DFT results

Crystal  Space group  Case  Method  Remark  Result
p(2×2) asymmetric-dimer reconstruction of clean Si(100)  -  C atom (in C2H5; bonded to 2 H and C, and to Si of the surface) of reacted AlEt3 (split into C4H10Al (on Si) and C2H5 (on Si)), coverage 0.85 per nm²  HSE06 ΔSCF on r2SCAN+rVV10 geometries  its lab check passed, but had no case like this; other products may be lower  core-level C 1s binding energy (from the vacuum level of the adsorbate-free surface, calibrated to one measured line) 288.97 eV
free pair of neutral hydrogen and boron atoms  -  lowest electronic state found, relative to the separate atoms  scalar-relativistic Hartree-Fock  not checked against measurements  interaction energy (0.6 Å apart) 12.07 eV; interaction energy (0.7 Å apart) 5.368 eV; interaction energy (0.8 Å apart) 1.483 eV; interaction energy (0.9 Å apart) -0.730 eV; interaction energy (1 Å apart) -1.924 eV
hydroxylated α-Al2O3(0001), with 15.3 bridging OH per nm²  -  ordered monolayer of the silanetriol C6H8O3Si (O-H* + R-Si(OH)3 → O-Si(OH)2R* + H2O, R = phenyl), 3.41 molecules per nm², 2 per cell  rev-vdW-DF2  this kind of calculation missed its lab check; the silanes aren't cross-linked  monolayer thickness (from the uncoated surface's top atom to the molecules', not counting H) 5.3 Å
amorphous InGaZnO$_4$ with 6.9 OH groups/nm²  -  Al atom (in CH3Al; bonded to C, and to 3 O of the surface) of the adsorbed product of the step O-H* + O-AlMe2* → (O)2AlMe* + CH4 (earlier: AlMe3 monomer binds at O-H and loses Me as CH4), coverage 0.86 per nm²  PBEsol ΔSCF on r2SCAN+rVV10 geometries  its lab check passed, but had no case like this; one small patch, and a learned potential made the glass; the surface is metastable, as it has a lower form; its calibration, in a metal, may not carry over; the product may have lower forms  core-level Al 2p3/2 binding energy (from the vacuum level of the adsorbate-free surface, calibrated to one measured line) 78.04 eV
gas-phase dissociative electron attachment e⁻ + BMeI → BI + CH3⁻  -  -  ωB97M-V//ωB97X-D3(BJ)  not checked against measurements  thermochemical threshold energy at 0 K 2.92 eV
amorphous SiO$_2$ with 4.1 OH groups/nm²  -  C atom (in C3H7Cl2Si; bonded to 2 H, C and Si) of the adsorbed product of the step O-H* + Si(nPr)Cl3 → O-Si(nPr)Cl2* + HCl, coverage 0.69 per nm²  r2SCAN ΔSCF on r2SCAN+rVV10 geometries  its lab check passed, but had no case like this; one small patch, and a learned potential made the glass; the surface is metastable, as it has a lower form; the product may have lower forms  core-level C 1s binding energy (from the vacuum level of the adsorbate-free surface, calibrated to one measured line) 290.08 eV
monoclinic (P21/c) Hf0.5Zr0.5O2 with Ge on 6.25% of the cation sites  -  clamped to the polar phase's (001) plane at -3% biaxial strain, in its own lowest orientation, one quasi-random Hf15Zr15Ge2O64 cell  r2SCAN+rVV10  -  mean Bader charge of Ge 2.54 e; mean Bader charge of Hf 2.71 e; mean Bader charge of Zr 2.67 e; mean Bader charge of O -1.34 e
the gas-phase dissociation SbFBr2⁺ → SbFBr + Br⁺  -  -  ωB97M-V//ωB97X-D3(BJ)  not checked against measurements  dissociation energy at 0 K 4.39 eV
otherwise H-terminated GaN(0001) slab with its in-plane lattice constants strained by −1.5%  -  reaction CH3* + H* → CH4(g) (recombinative desorption) at two neighbouring top atoms (Ga-CH3 and Ga-H), H on three top atoms in four, 1.02 nm² cell  transition-state theory on RPBE//r2SCAN+rVV10  r2SCAN+rVV10 missed its lab check on barriers  log10 of the rate constant of crossing the barrier in s⁻¹ (700 °C) 1.0; log10 of the rate constant of crossing the barrier in s⁻¹ (900 °C) 3.0; log10 of the rate constant of crossing the barrier in s⁻¹ (1100 °C) 4.5
free pair of neutral arsenic and iridium atoms  -  lowest electronic state found, head-on collision, by centre-of-mass energy  scalar-relativistic PBE0  not checked against measurements  distance of closest approach (at 1000 eV) 0.676 Å; distance of closest approach (at 3000 eV) 0.501 Å
tetragonal germania  -  germanium-site vacancy, charge 0, spin 1, about Cs symmetry  r2SCAN on HSE06 geometries  such values missed their lab check; a lower, rearranged state exists; the state is in doubt; the ground state is unsure; not corrected for spin contamination  zero-field splitting D (spin-spin part only) 52927 MHz; size of the zero-field splitting E (spin-spin part only) 175 MHz
pristine C54-TiSi$_2$(001)  -  reaction Hacac → C5H7O2* + H* (by C-H scission, with further changes of bonds; Hacac = acetylacetone (enol)), 1.57 nm² cell  rev-vdW-DF2//r2SCAN+rVV10  r2SCAN+rVV10 missed its lab check on barriers; the slab has a lower form  activation barrier (from the adsorbed state) 1.45 eV; transition-state energy (relative to the separated reactants) -0.84 eV
the aqueous cleavage of the Si-N bond of Si(NH2)3-N(SiH3)2 (a cluster model of silicon nitride) by F⁻  -  3 further explicit waters, etchant at 1 mol/L, associative path  LC-ωPBE-D3(BJ)/SMD//B3LYP-D4  this method missed its lab check; the change with temperature is unreliable; ωB97M-V's Si-N barriers are far below those from measured etch rates  log10 of the Eyring rate per bond in s⁻¹ (80 °C, 1 mol/L of etchant) -3.5
the reaction HCHO* → HCO* + H* on Ir(111) precovered with 3.9 CH per nm²  -  1.03 nm² cell  rev-vdW-DF2  not checked against measurements  reaction energy (each species adsorbed separately) -0.57 eV
N_O defect in a-In-Ga-Zn-O with a cation ratio of In:Ga:Zn = 3:1:2  -  at an O site originally bonded to Zn at 1.93 Å, In at 2.17 Å, Zn at 2.22 Å, In at 2.26 Å, Fermi level at the conduction band minimum, against ½N2 and ½O2  DD-PBE0  a learned potential made the glass; not checked against measurements, and a related check on crystals missed; one site in one model  formation energy (charge +1) 5.64 eV; formation energy (charge -1) 4.09 eV
c-[C(C(C)(CH$_3$))CHCHC(C)CHCH] adsorbed on Ru(10$\bar{1}$1)  -  -  rev-vdW-DF2  this method missed its lab check  formation energy (against CH4(g) and H2(g)) 7.76 eV
SiCl4 adsorbed on Ge(100)-(2×1), with one H on each dimer atom  -  coverage 0.78 per nm², intact  RPA+rSE@PBEsol//r2SCAN+rVV10  not checked against measurements  adsorption energy (negative if bound) -0.37 eV
Br-covered Mo(321) surface (atomic Br adlayer)  -  1.11 nm² cell  optB88-vdW//rev-vdW-DF2  a forced packing, past saturation  mean formation energy per adsorbate (12.6 per nm², against Br2(g)) -1.58 eV
gas-phase dissociative ionization e⁻ + Cu(NMe2) → Cu + NMe2⁺ + 2 e⁻  -  -  B2GP-PLYP-D3(BJ)//ωB97X-D3(BJ)  not checked against measurements; a ground state's spin is unsure; the ion is taken intact, though it has a lower isomer  thermochemical threshold energy at 0 K 10.74 eV
GaAs(110), with one OH on each top Ga and one H on each top As  -  etch step *Ga + *AsH2 + HF(g) → *Ga-F + AsH3(g) (HF turning AsH2 into AsH3; once the site has reacted with 1 HF), 1.35 nm² cell  RPBE//r2SCAN+rVV10  not checked against measurements; a higher saddle may lie on the way; a lower path may exist; a surface atom is also pulled from its site; the saddle covers only a later part of the step; the surface is metastable, as it has a lower form  activation barrier (from the adsorbed state) 1.34 eV; transition-state energy (relative to the separated reactants) 0.79 eV
wurtzite CdSe  P63mc  Si on Se's site  HSE06  spin-orbit coupling matters here, and is left out  transition level above valence band (+2/0) 0.82 eV; transition level below conduction band (+2/0) 0.77 eV; transition level above valence band (0/-1) 1.15 eV; transition level below conduction band (0/-1) 0.43 eV
NH$_3$ on free-standing monolayer MoS$_2$ with 1/16 of the top-layer S atoms removed  -  coverage 0.72 per nm², intact  HSE06-D3//r2SCAN+rVV10  not checked against measurements  adsorption energy (negative if bound) -0.42 eV
RbTe$_6$  C2/c, No. 15  r2SCAN structure, axes b < a < c  PBEsol + Boltzmann transport with a constant mean free path  the same calculation in r2SCAN missed its lab check; without dispersion, so weakly bound layers or chains may lie too far apart; so anisotropic that a polycrystal's value can lie far from the mean; numerically unsure, as it hardly conducts in one direction  ordinary weak-field Hall coefficient at 295 K (negative if electron-like) (averaged over directions) 104 ×10⁻¹⁰ m³/C
aluminum (Al)  Fm$\bar{3}$m, No. 225  interstitial H-H pair, 108-site supercell, 2.79 Å apart, sharing 1 host neighbour, each H beside 4 Al  PBEsol on rescaled r2SCAN geometries  not checked against measurements; takes r2SCAN's k-mesh correction, which is too large for this functional  binding energy (positive if they attract) -0.029 eV